Calculated properties

When Ti2ZrO6 (P1) is calculated with r2SCAN, for one domain at 0 K, the size of the longitudinal piezoelectric coefficient d along c is 0.0 pC/N.
We ran r2SCAN, for one domain at 0 K on ZrBaSi3O9 (P-6c2) and found that its size of the longitudinal piezoelectric coefficient d along c is 0.0 pC/N.
When AuAlSiO4 (R3c) is calculated with r2SCAN, for one domain at 0 K, the size of the longitudinal piezoelectric coefficient d along c is 5.5 pC/N.
When Mg3Si9B36C (R3m) is calculated with r2SCAN, for one domain at 0 K, the size of the longitudinal piezoelectric coefficient d along c is 3.1 pC/N.
When B3 BeS is calculated with r2SCAN, for one domain at 0 K, the size of the longitudinal piezoelectric coefficient d along c is 0.0 pC/N.
When Lu4Ba3O9 (R3) is calculated with r2SCAN, for one domain at 0 K, the size of the longitudinal piezoelectric coefficient d along c is 2.4 pC/N.
When MnMg3S4 (P-43m) is calculated with r2SCAN, for one domain at 0 K, the size of the longitudinal piezoelectric coefficient d along c is 0.0 pC/N.
We ran r2SCAN, for one domain at 0 K on defect chalcopyrite Ga2ZnTe4 and found that its size of the longitudinal piezoelectric coefficient d along c is 0.0 pC/N.